HSE06 hybrid DFT predicts that CsRbH2S2 [Pm] (+0.75% biaxial strain in the (100) plane) has a maximum first-shell bond length around hydrogen of 1.344 Å.

rev-vdW-DF2 predicts that ordered In0.5Al0.5P0.25As0.75 [P-4m2, tetragonal] (ε_biax = +2% in the (110) plane) has a frequency of the lowest Γ-point optical mode (negative values denote imaginary frequencies) of 56.74 cm⁻¹.

vdW-DF2 predicts that LuTiSbO6 [P312, trigonal] has a formation energy from the elements of -2.84 eV atom⁻¹.

HISS gives TaAlCu4 [F-43m, cubic] a cell volume per atom of 13.3 Å^3/atom.

vdW-DF2 gives CdTl4Sb4Te [R3m] a calculated band gap Eg of 0.00 eV.

r2SCAN meta-GGA predicts that Cd4MgS5 [R3m] has a directionally averaged hole effective mass (harmonic mean) of 0.459 m_e.

DFT-LDA gives rock-salt zinc oxide (+0.5% strain applied along the [001] axis) a frequency of the lowest Γ-point optical mode (negative values denote imaginary frequencies) of 226.4 cm⁻¹.

PET-OMAD-S (machine-learned potential) predicts that MgTiIrAl [F-43m, cubic] has a formation energy from the elements of -0.59 eV atom⁻¹.